DFT results

aqueous [Ru(CN)(H2O)5]²⁺, octahedral, doublet, ligand bound by 1 C; ligand, in any protonation state: cyanide
functional: B3LYP-D4/C-PCM with 12 explicit outer waters
average Ru–C(ligand) bond length: 1.959 angstrom
average Ru–O$_{w}$ bond distance: 2.069 angstrom
count of donated hydrogen bonds to outer-sphere water: 10
number of hydrogen bonds accepted from outer-sphere water molecules: 2